Calculated properties

compound	symmetry	observed	method	result
NiFeReO6	No. 102	-	r²SCAN+U	density 6.94 g/cm³; energy above competing phases 84 meV/atom
Sr2Cu(SeO3)2Cl2	No. 14	-	r2SCAN meta-GGA	density 4.42 g/cm³; energy above competing phases 4 meV/atom; cohesive energy 4.25 eV/atom
La3Al	No. 123	La3Al (hexagonal, P63/mmc): density 5.971 g/cm³ (X-ray density)	GGA-PBE	density 5.70 g/cm³; energy above competing phases 48 meV/atom; cohesive energy 4.19 eV/atom; states at Fermi level 1.31 per eV per atom
SrPdGe	Pnma	-	r2SCAN meta-GGA	density 6.75 g/cm³; energy above competing phases 92 meV/atom; states at Fermi level 0.55 per eV per atom
Cs3SbS2F4	No. 1	-	r²SCAN+rVV10	density 4.13 g/cm³; cohesive energy 3.67 eV/atom
Cu2MgO4	No. 12	-	r2SCAN meta-GGA	density 5.07 g/cm³; energy above competing phases 60 meV/atom; cohesive energy 4.22 eV/atom
ReNiIr	Ama2	-	r2SCAN meta-GGA	density 18.50 g/cm³; cohesive energy 6.60 eV/atom; states at Fermi level 0.66 per eV per atom
Mg2ZnNiO4	No. 123	-	GGA-PBE	density 5.10 g/cm³; energy above competing phases 75 meV/atom; cohesive energy 4.50 eV/atom
Sc3NiSi6	No. 38	-	r2SCAN meta-GGA	density 3.72 g/cm³; energy above competing phases 39 meV/atom; cohesive energy 5.10 eV/atom; states at Fermi level 0.40 per eV per atom
VReSn2As2	No. 11	-	r2SCAN meta-GGA	density 9.43 g/cm³; energy above competing phases 178 meV/atom; cohesive energy 4.15 eV/atom; states at Fermi level 0.08 per eV per atom
LuZnAl	P-6m2	-	r2SCAN meta-GGA	density 7.70 g/cm³; cohesive energy 3.62 eV/atom; states at Fermi level 0.24 per eV per atom
NaTl2VSe4	No. 82	-	r²SCAN+rVV10	density 5.55 g/cm³; energy above competing phases 75 meV/atom; cohesive energy 3.40 eV/atom